## film of KCuO2(010) on WSe2(0001)
r2SCAN+rVV10 results
separation work: 0.187 J/m²
closest atomic contact across the interface: 3.27 Å
interface dipole Δ: -0.837 eV

## film of ErMg(110) on MgSc2S4(110)
r2SCAN+rVV10 results
remark: this method failed a lab check: work of separation
separation work: 1.47 J/m²

## film of BaNb7O9(001) on BiCuS2(001)
r2SCAN+rVV10 results
remark: this method failed a lab check: work of separation
separation work: 0.789 J/m²

## film of Li2S(110) on InSb(110)
r2SCAN+rVV10 results
separation work: 0.258 J/m²
closest atomic contact across the interface: 2.76 Å
interface dipole Δ: -0.438 eV

## film of Pd(111) on Ti(10-10)
r2SCAN+rVV10 results
separation work: 5.52 J/m²
closest atomic contact across the interface: 2.46 Å
contact potential difference: 1.30 eV

## film of MgSe(100) on FeS2(100)
r2SCAN+rVV10 results
separation work: 1.14 J/m²
closest atomic contact across the interface: 2.49 Å
interface dipole Δ: -0.759 eV

## Fd-3m LaMg2(100) on P4/mmm TiAlN2(001) [rock salt (100)]
r2SCAN+rVV10 results
separation work: 1.44 J/m²
closest atomic contact across the interface: 2.53 Å
contact potential difference: 1.31 eV

## film of CaI2(0001) on hexagonal BN(0001)
r2SCAN+rVV10 results
separation work: 0.227 J/m²
closest atomic contact across the interface: 3.62 Å
interface dipole Δ: 0.108 eV

## film of ZrSe3(001) on InSb(110)
r2SCAN+rVV10 results
separation work: 0.202 J/m²
closest atomic contact across the interface: 2.70 Å
interface dipole Δ: 0.941 eV

## film of BaZrN2(001) on YCuO2(11-20)
r2SCAN+rVV10 results
separation work: 1.42 J/m²
closest atomic contact across the interface: 2.38 Å
interface dipole Δ: -1.31 eV

## I41/amd YSi2(001) on Cmcm BaPdS2(010)
r2SCAN+rVV10 results
remark: this method failed a lab check: work of separation
separation work: 0.756 J/m²

## film of InGaN2(010) [wurtzite (10-10)] on CaMoO4(001)
r2SCAN+rVV10 results
separation work: 0.782 J/m²
closest atomic contact across the interface: 2.29 Å
interface dipole Δ: 0.0970 eV